Calculated properties

intermetallic NbNiAl2 in I-4m2
functional: DFT-PBE
formation energy: -0.27 eV per atom

Na2Bi2Te3Se in Imm2
functional: DFT (LDA)
formation energy: -0.54 eV per atom

TiSnO4 in P-4m2
functional: DFT-r2SCAN
remark: doubtful: it includes the strain energy of another functional's geometry
formation energy: -2.48 eV per atom

magnesium mercury zinc telluride (Mg2HgZn3Te6) in P3m1
functional: DFT-PBEsol
formation energy: -0.47 eV per atom

Sn3STe2 in P-3m1
functional: DFT-PBEsol
remark: doubtful: it includes the strain energy of another functional's geometry
formation energy: -0.31 eV per atom

Cd2TeSe in P4/mmm
functional: r2SCAN+rVV10
formation energy: -0.48 eV per atom

SnGe2SiS5 in Cm
functional: RPBE
remark: doubtful: it includes the strain energy of another functional's geometry
formation energy: -0.19 eV per atom

IrNi3Ge2Si2 in Pm
functional: MACE-MPA-0 (machine-learned potential)
formation energy: -0.44 eV per atom